Calculated properties

When YSc2AlInN5 [C2/m] is calculated with HSE (remark: doubtful: it includes the strain energy of another functional's geometry), the E_mix (ref. YSc₂In₂N₅ and YSc₂Al₂N₅, both C2/m) is 14.60 meV atom⁻¹.